Computed values

According to one-shot HSE06 on r²SCAN+rVV10 orbitals and geometries, a substrate-free ultrathin HfO2 film (polar orthorhombic Pmn21 parent phase, (011) orientation, 5 cation layers) (indexed on a 3.4 × 5.1 × 3.8 Å cell, at -1.5% biaxial strain, bare, faces named by its polarization as cut) (remark: not checked against measurements) has an excess energy of the equally strained parent bulk over the zero-strain bulk monoclinic polymorph (P21/c) of 157.4 meV per cation.